Compound; Case; Functional; Remark; Fluorine 1s ionisation energy referred to the adsorbate-free surface's vacuum level after calibration against a single measured line [eV]
Al2O3 (amorphous, 7.2 surface F per nm²); "surface F atom (bonded to Al, and to Hf of the adsorbate; 0.5 Å below the adsorbate-free surface's top heavy atom; one of 2 alike) beside reacted HfCl4 (split into Cl3Hf (on F and O) and Cl (on Al)), coverage 0.90 per nm²"; PBEsol ΔSCF on r2SCAN+rVV10 geometries; "its lab check passed, but had no case like this; one small patch, and a learned potential made the glass; the surface is metastable, as it has a lower form; other products may be lower"; 692.91
fluorine-terminated (101) surface of α-cristobalite SiO2 with 4.9 F atoms/nm²; "surface F atom (bonded to Si, and to Al of the adsorbate; 0.4 Å below the adsorbate-free surface's top heavy atom) beside intact adsorbed AlCl3, coverage 0.61 per nm²"; HSE06 ΔSCF on r2SCAN+rVV10 geometries; its lab check passed, but had no case like this; 694.69
Si(100)-p(2×2) (clean, buckled dimers); F atom (bonded to Si of the surface) of reacted BF3 (split into BF2 (on Si) and F (on Si)), coverage 0.85 per nm²; HSE06 ΔSCF on r2SCAN+rVV10 geometries; "its lab check passed, but had no case like this; other products may be lower"; 690.51
hydroxylated m-HfO2(-111) slab with 2.3 singly coordinated and 2.3 bridge-bonded OH groups per nm² of surface; "F atom (in F5Mo; bonded to Mo, and to Hf of the surface; one of 3 alike) of the adsorbed product of the step O-H* + MoF6 → O-MoF5* + HF, coverage 0.76 per nm²"; PBEsol ΔSCF on r2SCAN+rVV10 geometries; "its lab check passed, but had no case like this; the product may have lower forms"; 689.91